Calculated properties

## SrMg2InSn [I4mm, tetragonal]
DFT-PBEsol results
lowest optical phonon at the zone centre (negative if imaginary): 69.55 cm⁻¹

## CaMgAgY [F-43m], +3.6% uniaxial strain along [110], other dimensions held
DFT-r2SCAN results
lowest optical phonon at the zone centre (negative if imaginary): 51.05 cm⁻¹

## MgAgCu2 [P4/mmm, tetragonal]
DFT (LDA) results
lowest optical phonon at the zone centre (negative if imaginary): 132.3 cm⁻¹

## CsH2N [P1, triclinic]
DFT-r2SCAN results
lowest optical phonon at the zone centre (negative if imaginary): 123.1 cm⁻¹
mean electronic relative permittivity: 2.638
long-wavelength refractive index (mean over directions): 1.624